hydroxylated α-Al2O3(0001), with 15.3 bridging OH per nm², Al atom (bonded to 3 O, and to O of the surface) of intact adsorbed Al(OMe)3, coverage 0.73 per nm²
functional: r²SCAN ΔSCF on r²SCAN+rVV10 geometries
remark: its lab check passed, but had no case like this
Al 2p3/2 core-level shift with respect to the substrate line: 0.81 eV
Al 2p3/2 BE shift from the substrate line (initial-state part only): 0.31 eV
ΔBE_final(Al 2p3/2) vs. substrate peak: 0.50 eV

partially F-terminated AlN(0001) (three F to every four top Al atoms), surface Al atom (bonded to 3 N and F; 1.8 Å below the adsorbate-free surface's top heavy atom) beside intact adsorbed AlMe2Cl, surface coverage 1.00 nm⁻²
functional: r²SCAN ΔSCF on r²SCAN+rVV10 geometries
remark: its lab check passed, but had no case like this; the slab has an unscreened polarization field; the slab's own field lowers the top's lines by roughly 0.55 eV against the substrate's; at best metastable, as a reacted form is lower; a bond of the surface opens
Al 2p3/2 core-level shift with respect to the substrate line: 0.88 eV
Al 2p3/2 BE shift from the substrate line (initial-state part only): 0.60 eV